PBEsol predicts that Mn randomly substituted for Mo in cubic Mo (molybdenum) in Im-3m (12.0 per 100 lattice sites, begun with parallel moments) (remark: from only two cells) has a minimum Mn–Mn nearest-neighbor distance of 2.64 Å, a smallest separation between any manganese atom and its nearest molybdenum neighbour of 2.58 Å and a minimum Mo–Mo nearest-neighbor distance of 2.58 Å.